Task: estimate the DFT-r2SCAN result for the (121) face of Zr₆ZnO [P1̄].
Answer: work function φ 3.85 eV

Q: What does r²SCAN+rVV10 give for the (331) face of NbMo₃ [Fm3̄m]?
A: The work function φ is 4.21 eV.

Q: What does DFT-HSE06 give for Er₃CuGeS₇ [P6₃] (remark: 4f levels left out)?
A: The calculated E_g^dir is 2.79 eV and the calculated band gap including spin-orbit coupling is 2.78 eV.

Q: What does DD-r²SCANH with spin-orbit coupling give for anosovite-type Ta₃N₅?
A: The minimum direct energy gap less the fundamental gap with the dielectric-dependent hybrid DD-r²SCANH is 0.21 eV.

Task: estimate the DFT-r2SCAN result for La₃Mg₄Si₄ [Immm].
Answer: spectral bandwidth of optical hyperbolicity 0.00 eV, chroma C* 5, lightness L* 75, a* 1, yellowness (b*) -5 and minimum plasma energy over polarizations 2.17 eV

Task: estimate the DFT-PBEsol result for the (010) surface of PrRe4Si2 [Cmmm].
Answer: surface energy 1.72 J m-2

Task: estimate the DFT-r2SCAN result for the (102) surface of AcHg2O [P4/nmm].
Answer: surface energy 0.56 J m-2

Q: What does DFT-r2SCAN give for ScNiB4 [Pbam]?
A: The net spin moment is 0.00 μB/atom.